Simulation summary

According to r2SCAN, NpSn3 (Pm-3m) has a number of electrons in occupied 6d states per Np atom of 2.6, a centroid of the occupied Np 6d PDOS (E_F = 0) of -3.39 eV, a number of electrons in occupied 5f states per Np atom of 4.2, a centroid of the occupied Np 5f PDOS (E_F = 0) of -1.24 eV, a number of electrons in occupied 5s states per Sn atom of 1.4 and a centroid of the occupied Sn 5s PDOS (E_F = 0) of -7.21 eV.

According to r2SCAN+U, LaPuO5 (No. 15) has a number of electrons in occupied 5d states per La atom of 1.0, an occupied La 5d band centre relative to the VBM of -2.41 eV, a number of electrons in occupied 4f states per La atom of 0.2, an occupied La 4f band centre relative to the VBM of -1.54 eV, a number of electrons in occupied 6d states per Pu atom of 1.6 and an occupied Pu 6d band centre relative to the VBM of -3.14 eV.

According to r2SCAN+rVV10, Cs2Rb2TeSe (No. 99) has a number of electrons in occupied 5p states per Te atom of 5.4, an occupied Te 5p band centre relative to the VBM of -0.31 eV, a number of electrons in occupied 4p states per Se atom of 5.4 and an occupied Se 4p band centre relative to the VBM of -0.29 eV.

According to r2SCAN, RbLa(CO3)2 (C2/c) has a number of electrons in occupied 2p states per C atom of 1.4, an occupied C 2p band centre relative to the VBM of -5.72 eV, a number of electrons in occupied 2p states per O atom of 4.7 and an occupied O 2p band centre relative to the VBM of -2.89 eV.

At the r2SCAN level, Na2SnTeO6 (No. 14) shows a number of electrons in occupied 5s states per Sn atom of 0.6, an occupied Sn 5s band centre relative to the VBM of -6.80 eV, a number of electrons in occupied 5p states per Sn atom of 0.9, an occupied Sn 5p band centre relative to the VBM of -4.32 eV, a number of electrons in occupied 5s states per Te atom of 0.7 and an occupied Te 5s band centre relative to the VBM of -9.47 eV.

At the r2SCAN level, YPt3As (No. 107) shows a number of electrons in occupied 4d states per Y atom of 2.0, a centroid of the occupied Y 4d PDOS (E_F = 0) of -3.24 eV, a number of electrons in occupied 5d states per Pt atom of 8.9, a centroid of the occupied Pt 5d PDOS (E_F = 0) of -3.82 eV, a number of electrons in occupied 4s states per As atom of 1.6 and a centroid of the occupied As 4s PDOS (E_F = 0) of -12.92 eV.

According to r2SCAN, Zr4Al (I4/m) has a number of electrons in occupied 4d states per Zr atom of 3.1, a centroid of the occupied Zr 4d PDOS (E_F = 0) of -1.47 eV, a number of electrons in occupied 3p states per Al atom of 2.4 and a centroid of the occupied Al 3p PDOS (E_F = 0) of -2.26 eV.

According to r2SCAN, Ti2SiP3 (No. 115) has a number of electrons in occupied 3d states per Ti atom of 3.0, a centroid of the occupied Ti 3d PDOS (E_F = 0) of -2.39 eV, a number of electrons in occupied 3p states per Si atom of 2.8, a number of electrons in occupied 3p states per P atom of 3.6 and a centroid of the occupied P 3p PDOS (E_F = 0) of -3.88 eV.

According to r2SCAN, Ag6Zn5In (No. 65) has a number of electrons in occupied 4d states per Ag atom of 9.8, a centroid of the occupied Ag 4d PDOS (E_F = 0) of -5.45 eV, a number of electrons in occupied 3d states per Zn atom of 10, a centroid of the occupied Zn 3d PDOS (E_F = 0) of -7.89 eV, a number of electrons in occupied 5s states per In atom of 1.5 and a centroid of the occupied In 5s PDOS (E_F = 0) of -6.27 eV.

At the r2SCAN level, Ba2Mg3F10 (No. 12) shows a number of electrons in occupied 5p states per Ba atom of 5.9, an occupied Ba 5p band centre relative to the VBM of -8.45 eV, a number of electrons in occupied 2p states per F atom of 5.8 and an occupied F 2p band centre relative to the VBM of -1.35 eV.

At the r2SCAN level, ScRhSi3 (No. 65) shows a number of electrons in occupied 3d states per Sc atom of 1.8, a centroid of the occupied Sc 3d PDOS (E_F = 0) of -2.00 eV, a number of electrons in occupied 4d states per Rh atom of 8.5, a centroid of the occupied Rh 4d PDOS (E_F = 0) of -3.70 eV, a number of electrons in occupied 3p states per Si atom of 2.8 and a centroid of the occupied Si 3p PDOS (E_F = 0) of -3.89 eV.

At the r2SCAN level, Ir2Sn3 (No. 194) shows a number of electrons in occupied 5d states per Ir atom of 8.2, a centroid of the occupied Ir 5d PDOS (E_F = 0) of -2.59 eV, a number of electrons in occupied 5s states per Sn atom of 1.4, a centroid of the occupied Sn 5s PDOS (E_F = 0) of -7.68 eV, a number of electrons in occupied 5p states per Sn atom of 2.5 and a centroid of the occupied Sn 5p PDOS (E_F = 0) of -3.68 eV.

According to r2SCAN, NpMn2Si2 (No. 139) has a number of electrons in occupied 3p states per Si atom of 3.1 and a centroid of the occupied Si 3p PDOS (E_F = 0) of -3.21 eV.

According to r2SCAN, SrScPt2Zn2 (No. 164) has a number of electrons in occupied 3d states per Sc atom of 1.9, a centroid of the occupied Sc 3d PDOS (E_F = 0) of -2.69 eV, a number of electrons in occupied 5d states per Pt atom of 9.3, a centroid of the occupied Pt 5d PDOS (E_F = 0) of -3.27 eV, a number of electrons in occupied 3d states per Zn atom of 10 and a centroid of the occupied Zn 3d PDOS (E_F = 0) of -7.42 eV.

At the r2SCAN level, SrLaGe (No. 62) shows a number of electrons in occupied 4p states per Ge atom of 3.5 and a centroid of the occupied Ge 4p PDOS (E_F = 0) of -1.79 eV.

At the r2SCAN+U level, Sr3AcV2O8 (No. 5) shows a number of electrons in occupied 6d states per Ac atom of 1.2, an occupied Ac 6d band centre relative to the VBM of -4.40 eV, a number of electrons in occupied 5f states per Ac atom of 0.4, an occupied Ac 5f band centre relative to the VBM of -3.89 eV, a number of electrons in occupied 3d states per V atom of 3.0 and an occupied V 3d band centre relative to the VBM of -3.64 eV.

At the r2SCAN level, Ba2PdAu3In4 (No. 115) shows a number of electrons in occupied 5s states per In atom of 1.4, a centroid of the occupied In 5s PDOS (E_F = 0) of -5.42 eV, a number of electrons in occupied 5p states per In atom of 2.3 and a centroid of the occupied In 5p PDOS (E_F = 0) of -2.62 eV.

At the r2SCAN+rVV10 level, CsTlPuSe3 (No. 11) shows a number of electrons in occupied 5f states per Pu atom of 5.1, an occupied Pu 5f band centre relative to the VBM of -1.36 eV, a number of electrons in occupied 4p states per Se atom of 4.5 and an occupied Se 4p band centre relative to the VBM of -1.74 eV.

According to r2SCAN+rVV10, Ca2Ga2O2Se3 (No. 164) has a number of electrons in occupied 4p states per Se atom of 4.7 and an occupied Se 4p band centre relative to the VBM of -3.35 eV.

At the r2SCAN level, La5NiGe2 (No. 55) shows a number of electrons in occupied 4s states per Ge atom of 1.4, a centroid of the occupied Ge 4s PDOS (E_F = 0) of -7.75 eV, a number of electrons in occupied 4p states per Ge atom of 3.0 and a centroid of the occupied Ge 4p PDOS (E_F = 0) of -1.57 eV.

At the r2SCAN+rVV10 level, C10H14B2Cl4N2O4Pt (No. 2) shows a number of electrons in occupied 2p states per N atom of 3.3, an occupied N 2p band centre relative to the VBM of -7.31 eV, a number of electrons in occupied 1s states per H atom of 0.6, an occupied H 1s band centre relative to the VBM of -6.99 eV, a number of electrons in occupied 5d states per Pt atom of 8.6 and an occupied Pt 5d band centre relative to the VBM of -1.50 eV.

According to r2SCAN+rVV10, C36H42O2 (P-1) has a number of electrons in occupied 2p states per C atom of 2.8, an occupied C 2p band centre relative to the VBM of -5.46 eV, a number of electrons in occupied 1s states per H atom of 0.7, an occupied H 1s band centre relative to the VBM of -5.69 eV, a number of electrons in occupied 2p states per O atom of 4.0 and an occupied O 2p band centre relative to the VBM of -6.11 eV.

At the r2SCAN level, PtInSn (No. 216) shows a number of electrons in occupied 5s states per Sn atom of 1.4, a centroid of the occupied Sn 5s PDOS (E_F = 0) of -7.53 eV, a number of electrons in occupied 5p states per Sn atom of 2.5 and a centroid of the occupied Sn 5p PDOS (E_F = 0) of -3.67 eV.

At the r2SCAN+rVV10 level, K5CuSb2 (No. 166) shows a number of electrons in occupied 3p states per K atom of 6.0, an occupied K 3p band centre relative to the VBM of -14.97 eV, a number of electrons in occupied 3d states per Cu atom of 9.8, an occupied Cu 3d band centre relative to the VBM of -1.96 eV, a number of electrons in occupied 5s states per Sb atom of 1.7 and an occupied Sb 5s band centre relative to the VBM of -8.02 eV.

At the r2SCAN level, Am5CmN6 (No. 12) shows a number of electrons in occupied 6d states per Am atom of 1.4, a centroid of the occupied Am 6d PDOS (E_F = 0) of -2.65 eV, a number of electrons in occupied 5f states per Am atom of 6.3, a centroid of the occupied Am 5f PDOS (E_F = 0) of -0.73 eV, an occupation number n_6d per Cm atom of 1.5 and a Cm 6d band centre vs. E_F (occupied states) of -2.59 eV.

At the r2SCAN+rVV10 level, NiTiSnSe3 (P21/m) shows a number of electrons in occupied 3d states per Ni atom of 8.9, a centroid of the occupied Ni 3d PDOS (E_F = 0) of -1.91 eV, a number of electrons in occupied 3d states per Ti atom of 2.7, a centroid of the occupied Ti 3d PDOS (E_F = 0) of -3.04 eV, a number of electrons in occupied 5s states per Sn atom of 1.9 and a centroid of the occupied Sn 5s PDOS (E_F = 0) of -6.49 eV.

At the r2SCAN+U level, NaPb2NpBr8 (No. 10) shows a number of electrons in occupied 4p states per Br atom of 5.4 and an occupied Br 4p band centre relative to the VBM of -2.32 eV.

According to r2SCAN, Rb2GeCl2F4 (No. 12) has a number of electrons in occupied 4p states per Rb atom of 6.0, an occupied Rb 4p band centre relative to the VBM of -7.93 eV, a number of electrons in occupied 4s states per Ge atom of 0.7, an occupied Ge 4s band centre relative to the VBM of -7.22 eV, a number of electrons in occupied 4p states per Ge atom of 0.8 and an occupied Ge 4p band centre relative to the VBM of -4.07 eV.

According to r2SCAN, barium fluorogermanate (No. 166) has a number of electrons in occupied 2p states per F atom of 5.6 and an occupied F 2p band centre relative to the VBM of -1.62 eV.

According to r2SCAN, Zr2Nb2Ru (No. 139) has a number of electrons in occupied 4d states per Zr atom of 3.0, a centroid of the occupied Zr 4d PDOS (E_F = 0) of -1.99 eV, a number of electrons in occupied 4d states per Nb atom of 4.3, a centroid of the occupied Nb 4d PDOS (E_F = 0) of -1.53 eV, a number of electrons in occupied 4d states per Ru atom of 7.4 and a centroid of the occupied Ru 4d PDOS (E_F = 0) of -2.42 eV.

According to r2SCAN, Ti2Ir3Sn2 (No. 160) has a number of electrons in occupied 5p states per Sn atom of 2.9 and a centroid of the occupied Sn 5p PDOS (E_F = 0) of -4.67 eV.

At the r2SCAN+U level, La3Mn2Sb3O14 (No. 166) shows a number of electrons in occupied 5d states per La atom of 1.1, an occupied La 5d band centre relative to the VBM of -3.86 eV, a number of electrons in occupied 4f states per La atom of 0.2, an occupied La 4f band centre relative to the VBM of -2.84 eV, a number of electrons in occupied 3d states per Mn atom of 5.1 and an occupied Mn 3d band centre relative to the VBM of -2.74 eV.